| Compound | Case | Functional | Remark | Result |
|---|---|---|---|---|
| gaseous FeF2(CO)4 | name: tetracarbonyldifluoroiron | r2SCAN-D4//ωB97X-D3(BJ) | a ground state's spin is unsure | E_elec(quintet) − E_elec(singlet) 1.30 eV |
| gaseous MnCl(CO)3 | name: tricarbonylchloromanganese | B2GP-PLYP-D3(BJ)//ωB97X-D3(BJ) | - | E_elec(quintet) − E_elec(singlet) 1.43 eV; electronic energy of the triplet state with respect to the singlet state 1.29 eV |
| gaseous FeCl(CO)4⁺ | singlet, cation of: tetracarbonylchloroiron | PBE0-D3(BJ)//ωB97X-D3(BJ) | a ground state's spin is unsure | E_elec(quintet) − E_elec(singlet) 0.18 eV; electronic energy of the triplet state with respect to the singlet state 0.26 eV |